Calculations on a parallel bilayer of CdI2-type PbBr2 sliding from AbC AbC to AbC BcA stacking (sites lettered from the bottom, anions in capitals) with LDA (remark: not checked against measurements) yield a lattice constant (fixed at the monolayer value) of 4.282 Å, an interlayer sliding barrier out of the AbC AbC stacking of 22.09 meV per unit cell, a sliding barrier per area out of AbC AbC stacking of 1.391 meV Å⁻², an energy barrier for sliding out of AbC BcA stacking of 19.65 meV per unit cell and an interlayer shear strength τs out of AbC AbC stacking of 297 MPa.
With r2SCAN on HSE06 geometries, we obtain for Pd on the Ti site in rutile (TiO2) (charge +2, spin 1, about Cs symmetry, nucleus: O with 1 Pd at 1.95 Å and 2 Ti at 1.95 to 1.97 Å, 2.97 Å from the atom with the most spin, mean of 2 alike) (remark: a lower, rearranged state exists) a CQ(¹⁷O) of -6.54 MHz and a N↑ − N↓ in the atom's Voronoi cell of 0.033 electrons.